{"compound": "baddeleyite-type hafnium oxide", "system": "gold on the hafnium site, in its lowest form at each charge", "method": "HSEsol", "remark": "not checked against measurements", "relaxation volume ΔV_rel of the +1 charge state, Fermi energy at the valence band edge [Å3]": -0.5, "charge-state +1 relaxation volume, Fermi level pinned to the conduction band edge [Å3]": 1.3, "dE_f/dε_∥ ((001) biaxial strain, tension positive, charge state +1, E_F = E_VBM) [meV/%]": 97, "strain derivative of the defect formation energy under uniaxial tension along [100], charge state +1, Fermi level at the VBM [meV/%]": 27}
{"compound": "alpha-quartz silica", "space_group": "P3₂21", "system": "carbon on the oxygen site, in its lowest form at each charge", "method": "hybrid DFT (HSE06)", "remark": "not checked against measurements", "relaxation volume in charge state 0 [Å3]": 12.8}